DFT results

compound	space group	functional	result
LiVTeO6	P-31c, #163	r2SCAN meta-GGA	magnitude of the O quadrupole coupling constant 4.91 MHz; highest O NQR frequency 1.42 MHz
K3Na3PbI8	R-3m, #166	r²SCAN+rVV10	magnitude of the Na quadrupole coupling constant 0.134 MHz; highest Na NQR frequency 0.070 MHz; Vzz at the Pb nucleus 1.31 ×10²¹ V/m²; lead electric field gradient (EFG) asymmetry parameter 0.00
LaZr2Pt2	I4/mmm	r2SCAN meta-GGA	magnitude of the Zr quadrupole coupling constant 32.1 MHz; highest Zr NQR frequency 9.62 MHz
EuTi(BO3)2	R-3, #148	r2SCAN meta-GGA	magnitude of the Ti quadrupole coupling constant 2.15 MHz; highest Ti NQR frequency 0.461 MHz; Vzz at the B nucleus 2.73 ×10²¹ V/m²; boron electric field gradient (EFG) asymmetry parameter 0.00; magnitude of the B quadrupole coupling constant 2.68 MHz; highest B NQR frequency 1.34 MHz
RbGdMgSe3	Cmcm, #63	r²SCAN+rVV10	magnitude of the Gd quadrupole coupling constant 269 MHz; highest Gd NQR frequency 139 MHz; Vzz at the Mg nucleus -1.23 ×10²¹ V/m²; magnesium electric field gradient (EFG) asymmetry parameter 0.12; magnitude of the Mg quadrupole coupling constant 5.93 MHz; highest Mg NQR frequency 1.77 MHz
BiAlTeCl4	I-4, #82	r²SCAN+rVV10	magnitude of the Al quadrupole coupling constant 3.66 MHz; highest Al NQR frequency 1.02 MHz; Vzz at the Te nucleus 9.22 ×10²¹ V/m²; tellurium electric field gradient (EFG) asymmetry parameter 0.25
K3NaZn2Sn2	Pm	r2SCAN meta-GGA	magnitude of the Zn quadrupole coupling constant 37.6 MHz; highest Zn NQR frequency 11.2 MHz
Mn3Cu4Ge2	P-62m, #189	r2SCAN meta-GGA	magnitude of the Ge quadrupole coupling constant 41.4 MHz; highest Ge NQR frequency 6.90 MHz
Ti2RuCu	P4/mmm, #123	r2SCAN meta-GGA	magnitude of the Ru quadrupole coupling constant 32.5 MHz; highest Ru NQR frequency 9.75 MHz; Vzz at the Cu nucleus -0.61 ×10²¹ V/m²; copper electric field gradient (EFG) asymmetry parameter 0.00; magnitude of the Cu quadrupole coupling constant 3.26 MHz; highest Cu NQR frequency 1.63 MHz
Ta2Co2Pd	P4/mbm, #127	r2SCAN meta-GGA	magnitude of the Co quadrupole coupling constant 81.4 MHz; highest Co NQR frequency 17.4 MHz; Vzz at the Pd nucleus 5.86 ×10²¹ V/m²; palladium electric field gradient (EFG) asymmetry parameter 0.00; magnitude of the Pd quadrupole coupling constant 93.5 MHz; highest Pd NQR frequency 28.0 MHz
HfNi5Ge	P4/mmm, #123	r2SCAN meta-GGA	magnitude of the Ge quadrupole coupling constant 15.7 MHz; highest Ge NQR frequency 2.61 MHz
La8CoAl2	C2/m	r2SCAN meta-GGA	magnitude of the Al quadrupole coupling constant 4.06 MHz; highest Al NQR frequency 1.11 MHz
CsCoRhF6	Imma, #74	r²SCAN+U	magnitude of the Co quadrupole coupling constant 98.2 MHz; highest Co NQR frequency 21.0 MHz; Vzz at the Rh nucleus 5.92 ×10²¹ V/m²; rhodium electric field gradient (EFG) asymmetry parameter 0.02
NiVTe	P-3m1, #164	r²SCAN+rVV10	magnitude of the V quadrupole coupling constant 8.15 MHz; highest V NQR frequency 1.75 MHz; Vzz at the Te nucleus -7.17 ×10²¹ V/m²; tellurium electric field gradient (EFG) asymmetry parameter 0.00
CrVO2Br2	Pmm2, #25	r²SCAN+U+rVV10	magnitude of the V quadrupole coupling constant 7.58 MHz; highest V NQR frequency 1.58 MHz
HfTaFe2	P4/mmm	r2SCAN meta-GGA	magnitude of the Ta quadrupole coupling constant 324 MHz; highest Ta NQR frequency 69.0 MHz; Vzz at the Fe nucleus -0.44 ×10²¹ V/m²; iron electric field gradient (EFG) asymmetry parameter 0.61
ordered K0.5Li0.5RuO4	C2/m, #12	r2SCAN meta-GGA	magnitude of the Li quadrupole coupling constant 0.047 MHz; highest Li NQR frequency 0.026 MHz; Vzz at the Ru nucleus -4.67 ×10²¹ V/m²; ruthenium electric field gradient (EFG) asymmetry parameter 0.02; magnitude of the Ru quadrupole coupling constant 52.0 MHz; highest Ru NQR frequency 15.6 MHz
C14H13NOS	P21	r²SCAN+rVV10	magnitude of the N quadrupole coupling constant 3.93 MHz; highest N NQR frequency 2.97 MHz; Vzz at the S nucleus 15.9 ×10²¹ V/m²; sulfur electric field gradient (EFG) asymmetry parameter 0.46; magnitude of the S quadrupole coupling constant 26.6 MHz; highest S NQR frequency 13.8 MHz
Cs3K3Te2Se4	P-62m, #189	r²SCAN+rVV10	magnitude of the K quadrupole coupling constant 0.944 MHz; highest K NQR frequency 0.472 MHz; Vzz at the Te nucleus 87.4 ×10²¹ V/m²; tellurium electric field gradient (EFG) asymmetry parameter 0.00; Vzz at the Se nucleus 61.9 ×10²¹ V/m²; selenium electric field gradient (EFG) asymmetry parameter 0.00
ZrCrZn11	C2/m	r2SCAN meta-GGA	magnitude of the Cr quadrupole coupling constant 4.04 MHz; highest Cr NQR frequency 2.23 MHz
Pt2ZnAl	P4/mmm, #123	r2SCAN meta-GGA	magnitude of the Al quadrupole coupling constant 2.90 MHz; highest Al NQR frequency 0.871 MHz
C7H8ClNO6	P-1, #2	r²SCAN+rVV10	magnitude of the Cl quadrupole coupling constant 0.665 MHz; highest Cl NQR frequency 0.372 MHz
Ba3In2Ga2	C2/m	r2SCAN meta-GGA	magnitude of the Ga quadrupole coupling constant 14.9 MHz; highest Ga NQR frequency 7.73 MHz
Li3Sc3HfS8	R-3m, #166	r2SCAN meta-GGA	magnitude of the Sc quadrupole coupling constant 0.625 MHz; highest Sc NQR frequency 0.131 MHz; Vzz at the Hf nucleus 0.32 ×10²¹ V/m²; hafnium electric field gradient (EFG) asymmetry parameter 0.00; magnitude of the Hf quadrupole coupling constant 25.9 MHz; highest Hf NQR frequency 5.55 MHz
Zr2TiGa2	P4/mbm, #127	r2SCAN meta-GGA	magnitude of the Ti quadrupole coupling constant 12.8 MHz; highest Ti NQR frequency 2.73 MHz; Vzz at the Ga nucleus -2.58 ×10²¹ V/m²; gallium electric field gradient (EFG) asymmetry parameter 0.05; magnitude of the Ga quadrupole coupling constant 10.7 MHz; highest Ga NQR frequency 5.33 MHz
Ba4As2S	Fd-3m, #227	r²SCAN+rVV10	magnitude of the As quadrupole coupling constant 45.1 MHz; highest As NQR frequency 22.6 MHz; Vzz at the S nucleus 0.00 ×10²¹ V/m²
Rb2Al(IO3)6	R-3, #148	r2SCAN meta-GGA	magnitude of the Al quadrupole coupling constant 0.301 MHz; highest Al NQR frequency 0.090 MHz; Vzz at the I nucleus -51.7 ×10²¹ V/m²; iodine electric field gradient (EFG) asymmetry parameter 0.24; magnitude of the I quadrupole coupling constant 860 MHz; highest I NQR frequency 255 MHz
Mg10Zn3In3	P-62m, #189	r2SCAN meta-GGA	magnitude of the In quadrupole coupling constant 154 MHz; highest In NQR frequency 24.8 MHz
ThNiPH	P4/nmm, #129	r2SCAN meta-GGA	magnitude of the Ni quadrupole coupling constant 9.01 MHz; highest Ni NQR frequency 4.51 MHz; Vzz at the P nucleus 2.29 ×10²¹ V/m²; phosphorus electric field gradient (EFG) asymmetry parameter 0.00; Vzz at the H nucleus -0.02 ×10²¹ V/m²
LaZrAsO	P4/nmm, #129	r2SCAN meta-GGA	magnitude of the Zr quadrupole coupling constant 30.3 MHz; highest Zr NQR frequency 9.10 MHz; Vzz at the As nucleus 3.23 ×10²¹ V/m²; arsenic electric field gradient (EFG) asymmetry parameter 0.00; magnitude of the As quadrupole coupling constant 24.3 MHz; highest As NQR frequency 12.1 MHz
BaCoRhGe2	I-4m2, #119	r2SCAN meta-GGA	magnitude of the Ge quadrupole coupling constant 21.1 MHz; highest Ge NQR frequency 3.50 MHz
Rb2TiMoN4	I-4, #82	r2SCAN meta-GGA	magnitude of the Mo quadrupole coupling constant 0.669 MHz; highest Mo NQR frequency 0.201 MHz; Vzz at the N nucleus -1.52 ×10²¹ V/m²; nitrogen electric field gradient (EFG) asymmetry parameter 0.36; magnitude of the N quadrupole coupling constant 0.753 MHz; highest N NQR frequency 0.632 MHz